revPBE run on NbW3S8 (P-6m2), neutral S vacancy (site 2 of 4), 36-atom cell (remark: doubtful: the average over energy may be far from the value at the Fermi level itself, and can even change the other way) finished: density of states within about 0.4 eV of the Fermi level = 0.206 states/eV per atom
DFT (r2SCAN) run on NbTi2Hf2C5 (Imm2, No. 44) finished: density of states within about 0.4 eV of the Fermi level = 0.198 states/eV per atom
DFT (r2SCAN) run on AlNbTiC (P-6m2, No. 187), neutral titanium monovacancy (VTi), 32-site supercell finished: density of states within about 0.4 eV of the Fermi level = 0.335 states/eV per atom
DFT (PBE) run on Ti2CN (P-1, No. 2) finished: density of states within about 0.4 eV of the Fermi level = 0.309 states/eV per atom
DFT (PBE) run on RuMoP (P31m, No. 157) (remark: doubtful) finished: density of states within about 0.4 eV of the Fermi level = 0.769 states/eV per atom
AM05 run on HfTa2C3 (P-3m1), neutral C vacancy (next to 6 Ta), 24-atom cell finished: density of states within about 0.4 eV of the Fermi level = 0.288 states/eV per atom
DFT (PBEsol) run on ZnAg3 (Pm-3m, No. 221) finished: density of states within about 0.4 eV of the Fermi level = 0.276 states/eV per atom
TPSS run on Pt2GeSi (Pm, No. 6) finished: density of states within about 0.4 eV of the Fermi level = 0.270 states/eV per atom
WC run on HfTiSe4 (P-3m1, No. 164), selenium-site arsenic (AsSe) (next to 3 Ti), x_As = 25% finished: density of states within about 0.4 eV of the Fermi level = 0.398 states/eV per atom
DFT (LDA) run on Zn4Ni3Cu (I4/mmm, No. 139) finished: density of states within about 0.4 eV of the Fermi level = 0.360 states/eV per atom
DFT (PBEsol) run on CsRbSb2O6 (Fm-3m), Sn substituting for Sb, 25% Sn finished: density of states within about 0.4 eV of the Fermi level = 0.344 states/eV per atom
PBE+D4 run on LiBe2 (Fd-3m, No. 227), neutral beryllium monovacancy (VBe), 48-site supercell finished: density of states within about 0.4 eV of the Fermi level = 0.272 states/eV per atom
DFT (PBE) run on AlGaP2 (P4/mmm), neutral Al-on-P antisite (next to 4 Al and 2 Ga), 32-atom cell finished: density of states within about 0.4 eV of the Fermi level = 0.351 states/eV per atom
GFN1-xTB (tight binding) run on GeCSi6 (Pm, No. 6) finished: density of states within about 0.4 eV of the Fermi level = 0.124 states/eV per atom, energy of mixing from GeSi3 and CSi3 in the P2/m structure = 13.93 meV/atom
DFT (PBE) run on skutterudite cobalt triphosphide, cobalt-site iridium (IrCo), 1 of 8 replaced (remark: doubtful) finished: density of states within about 0.4 eV of the Fermi level = 0.057 states/eV per atom
DFT (r2SCAN) run on TaN (P-3m1), O substituting for N, under -1.5% of biaxial strain in the (0001) plane, 1 in 18 finished: density of states within about 0.4 eV of the Fermi level = 0.235 states/eV per atom
DFT (r2SCAN) run on NiPtSi2 (P4mm, No. 99), platinum-site silver (AgPt), 1 of 8 replaced finished: density of states within about 0.4 eV of the Fermi level = 0.304 states/eV per atom
DFT (LDA) run on orthorhombic PtSi (Pnma) finished: density of states within about 0.4 eV of the Fermi level = 0.234 states/eV per atom
TPSS run on CoNiSi4 (P4/mmm), Zn substituting for Co, 1 in 4 finished: density of states within about 0.4 eV of the Fermi level = 0.257 states/eV per atom
DFT (r2SCAN) run on HfTi2NbN4 (P3m1) finished: density of states within about 0.4 eV of the Fermi level = 0.383 states/eV per atom
DFT (PBE) run on NbTaC (P3m1, No. 156), niobium-site scandium (ScNb) (site 1 of 3), x_Sc = 16.7% finished: density of states within about 0.4 eV of the Fermi level = 0.467 states/eV per atom
DFT (r2SCAN) run on Al2Fe3Mo3C2 (P-4m2, No. 115), neutral molybdenum on the iron site (MoFe) (10-fold site), 30-site supercell finished: density of states within about 0.4 eV of the Fermi level = 0.666 states/eV per atom, spin polarisation near the Fermi level = -25.72 %, net spin moment of the cell = 18.09 μB, largest spin moment on one atom = 2.312 μB
DFT (PBEsol) run on AlCoNbTa (F-43m, No. 216), niobium-site manganese (MnNb), 1 of 8 replaced finished: density of states within about 0.4 eV of the Fermi level = 1.202 states/eV per atom, spin polarisation near the Fermi level = -15.48 %, net spin moment of the cell = 8.727 μB, largest spin moment on one atom = 0.764 μB
DFT (PBE) run on rock salt scandium phosphide (Fm-3m, No. 225), neutral interstitial oxygen (O_i), 32-site supercell finished: density of states within about 0.4 eV of the Fermi level = 0.143 states/eV per atom
DFT (PBEsol) run on AlScAs2 (R-3m, No. 166), arsenic-site sulfur (SAs), x_S = 7.14% finished: density of states within about 0.4 eV of the Fermi level = 0.245 states/eV per atom
BLYP run on MoWTaSi6 (Fmm2, No. 42), neutral silicon monovacancy (VSi) (next to 1 Mo, 5 Si, 3 Ta and 1 W), 27-site supercell (remark: doubtful: the average over energy may be far from the value at the Fermi level itself, and can even change the other way) finished: density of states within about 0.4 eV of the Fermi level = 0.377 states/eV per atom
DFT (PBEsol) run on Ag4CsSe3 (P4/mmm, No. 123), selenium-site bromine (BrSe) (4-fold site), 1 of 12 replaced finished: density of states within about 0.4 eV of the Fermi level = 0.309 states/eV per atom
DFT (PBE) run on Pb2Li7 (Cmmm, No. 65) finished: density of states within about 0.4 eV of the Fermi level = 0.205 states/eV per atom
DFT (LDA) run on MnMg14Ca (Amm2, No. 38), neutral interstitial carbon (C_i), 32-site supercell finished: density of states within about 0.4 eV of the Fermi level = 0.511 states/eV per atom, spin polarisation near the Fermi level = -13.68 %, largest spin moment on one atom = 3.849 μB
AM05 run on GaInSe2 (P4/mmm, No. 123) finished: density of states within about 0.4 eV of the Fermi level = 0.381 states/eV per atom
DFT (r2SCAN) run on ThSbTe (P4/nmm, No. 129), thorium-site yttrium (YTh), 1 of 8 replaced finished: density of states within about 0.4 eV of the Fermi level = 0.381 states/eV per atom
DFT (PBEsol) run on Ni2CuO4 (Fd-3m, No. 227) finished: density of states within about 0.4 eV of the Fermi level = 0.552 states/eV per atom, spin polarisation near the Fermi level = 43.25 %, largest spin moment on one atom = 0.307 μB